DFT results

GGA-PBEsol predicts that orthorhombic ordered TaGa0.75Al0.25 (space group Pmm2) has a volume of 16.0 Å³ per atom. GGA-PBEsol gives monoclinic Mg2Cd5STe6 (space group Cm) ([010] axis strained uniaxially by -2%) a volume of 31.9 Å³ per atom. GGA-PBEsol gives monoclinic HfV6Mn2 (space group C2/m) a volume of 13.1 Å³ per atom. MACE-MPA-0 (machine-learned potential) gives orthorhombic Y3Ir (space group Cmcm) a volume of 27.3 Å³ per atom. r²SCAN gives tetragonal Mg5NiIn (space group P4/mmm) (+1.5% (001) biaxial strain) a volume of 20.6 Å³ per atom. MACE-MPA-0 (machine-learned potential) predicts that orthorhombic MnGe3S4 (space group Pmmm) (remark: not the ground state) has a volume of 19.5 Å³ per atom. HSE06+D3 predicts that monoclinic Si2HCl5 (space group P2_1/c) has a volume of 28.6 Å³ per atom. MACE-MPA-0 (machine-learned potential) predicts that tetragonal WCu7 (space group I4/mmm) has a volume of 12.5 Å³ per atom. PET-OMat-S (machine-learned potential) gives CaHfN2 (space group Pmmn) a volume of 15.9 Å³ per atom. GGA-PBEsol predicts that Si4CSn3 (space group Pmm2) (-2% biaxial strain in the (001) plane) has a volume of 21.1 Å³ per atom. r²SCAN gives monoclinic In2Sc3GaN6 (space group Pm) a volume of 11.6 Å³ per atom. r²SCAN gives cubic Sc4C3 (space group I-43d) (-2.4% (110) biaxial strain) a volume of 13.0 Å³ per atom. PET-OMat-S (machine-learned potential) gives MnFe4Al3 (space group P4/mmm) (-2% uniaxial strain along [001]) a volume of 11.5 Å³ per atom. GFN1-xTB (tight binding) gives rhombohedral Ga2Al3NP4 (space group R3m) a volume of 20.0 Å³ per atom. MACE-MPA-0 (machine-learned potential) predicts that monoclinic Na2BiFeO4 (space group P2/m) has a volume of 13.3 Å³ per atom. GGA-PBEsol gives MgSiCo2 (space group Fm-3m) a volume of 11.2 Å³ per atom.